{"formula": "wurtzite GaN", "case": "defect pair of a N self-interstitial and a Ge-on-Ga substitution (N_i–Ge_Ga), charge +1, spin 1/2, about C1 symmetry, nucleus: Ga with 4 N at 1.90 to 1.93 Å, 1.9 Å from the atom with the most spin", "xc": "PBEsol on HSE06 geometries", "remark": "the isotropic part lacks core polarization", "⁶⁹Ga isotropic hyperfine coupling [MHz]": 36.7, "dipolar hyperfine coupling T(⁶⁹Ga) (A∥ = A_iso + 2T) [MHz]": 11.2}